DFT results

## Ti$_{3}$PtAu$_{2}$ (space group #123), lattice parameters set to Sc$_{3}$PtAu$_{2}$ values
DFT-PBEsol results
D(E) averaged from about 0.2 eV below to about 0.2 eV above E$_{F}$: 1.762 states/eV per atom

## Ni3Co (space group P63/mmc), -2.4% biaxial strain in the (0001) plane
DFT-HSE06 results
magnetization M: 1.09 μ_B/atom
experiment: unstrained Co0.25Ni0.75 (alloy, Fm-3m): saturation moment per atom = 0.89 μB

## ordered Ga$_{0.5}$Al$_{0.5}$Bi (space group #25)
PET-OMAD-S (machine-learned potential) results
arithmetic mean of the Voigt and Reuss shear moduli: 19.36 GPa
E$_{VRH}$: 50.22 GPa
Poisson's ratio (Hill): 0.297
v$_{L}$ (polycrystal): 3.164 km s⁻¹
transverse elastic wave velocity in the polycrystal: 1.700 km s⁻¹
Θ$_{D}$ (elastic): 178.2 K

## Y3GaSe2 (space group Immm), at 3 GPa
DFT-r2SCAN results
D(E) averaged from about 0.2 eV below to about 0.2 eV above E$_{F}$: 0.196 states/eV per atom